## LaNiPdSnSb [P4/nmm]
r²SCAN results
resistivity times mean free path along worst axis: 23.0 ×10⁻¹⁶ Ω m²

## Sr₂Cu₇ [R-3m]
r²SCAN results
resistivity times mean free path along worst axis: 23.3 ×10⁻¹⁶ Ω m²